Simulation summary

Calculations on tin(IV) oxide [P4_2/mnm, #136] (rutile-type, [110] uniaxial tension, all other stress components relaxed) with r²SCAN (remark: past the first instability in r2SCAN) yield a shortest Sn-O distance (among the unstrained crystal's neighbours, at the highest stress) of 2.02 Å and a longest Sn-O distance (among the unstrained crystal's neighbours, at the highest stress) of 2.47 Å.